{"compound": "C4H4GaI3N2", "space_group": "P-1", "system": "P = 4 GPa", "method": "r²SCAN+D3(BJ)", "remark": "without LO-TO splitting", "highest-frequency Γ mode without LO–TO splitting [cm⁻¹]": 3218}
{"compound": "Ca-Y-Au-Sn compound CaYAu2Sn2", "space_group": "P-3m1", "method": "HSE", "remark": "without LO-TO splitting", "highest-frequency Γ mode without LO–TO splitting [cm⁻¹]": 193}